Computed values

Crystal  Symmetry  Case  Functional  Density of states within about 0.4 eV of the Fermi level [states/eV per atom]
C15 TiCo2  Fd-3m  Cu at the Co position (Cu(Co)), 1 in 16  PBEsol  1.383
MoAl5  R-3c  Cu substituting for Mo, 1 in 8  HSE06  0.245
Mg11YCu  C2/m  Li at the Mg position (Li(Mg)) (next to 1 Cu, 9 Mg and 2 Y), 9.09% Li  LDA  0.513
güggenite (MgCu2O3)  -  Ta at the Mg position (Ta(Mg)), 1 in 8  r2SCAN  0.418